Simulation summary

RPBE predicts that cluster of 4 Sb atoms on Mo(110) (most stable cluster geometry obtained, surface reaction not included) (remark: the same calculation in r2SCAN+rVV10 missed its lab check; a much lower form may have been missed) has a binding energy per atom against isolated adatoms (positive if bound) of -0.23 eV, an energy to detach one atom as an isolated adatom of -0.45 eV, a binding energy per atom against free atoms (positive if bound) of 3.90 eV and an energy to split into adsorbed clusters of 2 and 2 atoms of -0.48 eV. rev-vdW-DF2 gives Pt_6 cluster on the clean α-Al2O3(0001) surface (most stable cluster geometry obtained, surface reaction not included) (remark: the same calculation in r2SCAN+rVV10 missed its lab check) a binding energy per atom against isolated adatoms (positive if bound) of 1.84 eV, an energy to detach one atom as an isolated adatom of 2.60 eV, an energy per atom relative to the bulk metal of 1.63 eV, an energy to split into adsorbed clusters of 4 and 2 atoms of 2.68 eV and an energy to split into adsorbed clusters of 3 and 3 atoms of 2.99 eV. RPBE gives a 2-atom Ta cluster on bare Ti-terminated TiN(111) (most stable cluster geometry obtained, surface reaction not included) (remark: the same calculation in r2SCAN+rVV10 missed its lab check; the program warned about an electronic state; the slab's magnetism may be an artefact) a binding energy per atom against isolated adatoms (positive if bound) of 0.65 eV and an energy to detach one atom as an isolated adatom of 1.29 eV. RPBE predicts that a 5-atom Ag cluster on Ru(0001), with a full layer of H in fcc hollows (lowest form found, unreacted with the surface) (remark: the same calculation in r2SCAN+rVV10 missed its lab check) has a binding energy per atom against isolated adatoms (positive if bound) of 0.34 eV, an energy to detach one atom as an isolated adatom of 0.21 eV, an energy per atom relative to the bulk metal of 0.57 eV, a binding energy per atom against free atoms (positive if bound) of 1.45 eV and an energy to split into adsorbed clusters of 3 and 2 atoms of 0.65 eV.